Calculated properties

| Compound | Space group | System | Functional | Remark | Result | experiment |
|---|---|---|---|---|---|---|
| tetragonal TiV | P4/nmm | niobium replacing titanium, 1 of 16 replaced | DFT (r2SCAN) | doubtful: the result may have an error that comes from the set-up or the analysis | avg. dopant–NN distance (13 neighbors) 2.910 Å | - |
| orthorhombic Sr3Al2SnGe | Imm2 | - | hybrid DFT (HSE06) | doubtful: it includes the strain energy of another functional's geometry | heat of formation -0.55 eV per atom | - |
| orthorhombic WCrO4 | Cmmm | bismuth replacing tungsten, 1 of 4 replaced | BLYP | not the ground state | density of electronic states g(E) within roughly 0.4 eV on either side of the Fermi level 0.230 states/eV per atom; spin polarization near the Fermi level 45.00 %; total magnetization of the cell 13.04 Bohr magnetons; highest spin moment of any atom 2.816 Bohr magnetons | - |
| tetragonal Mn2FeB2 | P4/mbm | sulfur replacing boron, x_S = 25% | DFT (r2SCAN) | - | length of lattice vector a 5.649 Å; c 3.131 Å; avg. dopant–NN distance 2.069 Å; change in average atomic volume 11.90 % | - |
| TiMnS4 | C2/m | - | r²SCAN+rVV10 | - | mean atomic volume 18.8 Å³/atom | - |
| In2GaTeSe2 | Cm | sheet, 1 layer | r²SCAN+D3(BJ) | doubtful | ionisation energy 5.73 eV | - |
| monoclinic HgIn2PbI3Cl | Cm | - | DFT (r2SCAN) | - | mean bond length at the Cl site for 2-fold coordination 2.911 Å; mean bond length at the I site for 2-fold coordination 3.265 Å | - |
| (101)-oriented tetragonal MgSc4Ag5 surface | P4/mmm | d_slab = 9.8 Å | DFT-PBEsol | - | E_vac − E_F 3.65 eV | - |
| hexagonal IrB | P-6m2 | chlorine replacing boron, 1 of 18 replaced | DFT-PBEsol | - | substitution energy 3.96 eV | - |
| trigonal Ga3AlP2Sb2 | P3m1 | neutral antimony vacancy defect (next to 3 Al and 1 Ga), 32-atom supercell, elemental reference states | DFT (LDA) | doubtful: it includes the strain energy of another functional's geometry | formation energy E_f 2.89 eV | - |
| Hf3C2N | P-3m1 | neutral N vacancy, 54-atom cell, from the pure elements | hybrid DFT (HSE06) | doubtful: it includes the strain energy of another functional's geometry | formation energy E_f 3.23 eV | - |
| triclinic RbNbI4Cl2 | P-1 | - | hybrid DFT (HSE06) | - | theoretical electronic band gap 1.23 eV | - |
| PdCu3Ga3 | P63/m | (0001) surface, 10.4 Å film | OFR2 | - | E_vac − E_F 4.62 eV | - |
| TaNbMoMn | P4mm | - | DFT (r2SCAN) | - | density of electronic states g(E) within roughly 0.2 eV on either side of the Fermi level 0.690 states/eV per atom; mean carrier speed at the Fermi energy 4.625 10⁵ m/s | - |
| (11-20)-oriented rhombohedral Ti3VCN3 surface | R3m | d_slab = 5.9 Å | HSEsol | doubtful: it includes the strain energy of another functional's geometry | specific surface energy 3.22 J m⁻² | - |
| Nb11Mo | C2/m | neutral Nb vacancy (site 4 of 5), 36-atom cell | hybrid DFT (HSE06) | - | density of electronic states g(E) within roughly 0.4 eV on either side of the Fermi level 1.083 states/eV per atom | - |
| rhombohedral Ca3V2O8 | R-3m | - | DFT (LDA) | doubtful: it includes the strain energy of another functional's geometry | heat of formation -3.15 eV per atom | Ca3V2O8 (R3c): formation enthalpy -3777.9 kJ/mol (298 K) |
| ilmenite-type CaSnO3 | - | molybdenum replacing tin, 1 of 6 replaced | rVV10+U | - | total magnetization of the cell 2 Bohr magnetons; highest spin moment of any atom 1.911 Bohr magnetons | - |
| orthorhombic MgCu2SiS4 | Pmn21 | lead replacing silicon, 1 of 4 replaced | r²SCAN+rVV10 | - | substitution energy 2.21 eV | - |
| orthorhombic ZrFeNi2Pd2 | Imm2 | - | r²SCAN-L | - | density of electronic states g(E) within roughly 0.4 eV on either side of the Fermi level 0.889 states/eV per atom; spin polarization near the Fermi level -47.99 %; highest spin moment of any atom 2.929 Bohr magnetons | - |
| (100)-oriented orthorhombic VPd surface | Pnma | d_slab = 9.2 Å | DFT (r2SCAN) | - | mean NN distance 2.629 Å; slab thickness between the outermost nuclei 7.824 Å; shortest nearest-neighbor distance 2.624 Å | - |
| (010)-oriented monoclinic Mg6S5Se surface | C2/m | d_slab = 5.5 Å | DFT-PBEsol | - | ionisation energy 4.62 eV | - |
| (010)-oriented monoclinic Hg3SSe2 surface | Cc | d_slab = 12.8 Å | DFT (LDA) | - | ionisation energy 5.46 eV | - |
| tetragonal Ti8Zn | I4/mmm | - | hybrid DFT (HSE06) | - | theoretical electronic band gap 0.00 eV | - |